DFT results

## AlMe2Cl adsorbed on dried amorphous SiO2, with strained, exposed Si and 1.4 free OH per nm², coverage 0.69 per nm², intact
rev-vdW-DF2//r2SCAN+rVV10 results
remark: the same calculation in r2SCAN+rVV10 missed its lab check; one small patch, and a learned potential made the glass; the surface is metastable, as it has a lower form; at best metastable, as a reacted form is lower in r2SCAN+rVV10
adsorption energy (against half a free [AlMe2Cl]2 molecule): -0.96 eV

## AlN (0001) surface, 2×2, Al adatoms, otherwise adsorbate-free, reaction InCH3(g) → InCH3* (adsorption of a growth species), 1.00 nm² cell
rev-vdW-DF2//r2SCAN+rVV10 results
remark: not checked against measurements
adsorption energy (negative if bound): -2.27 eV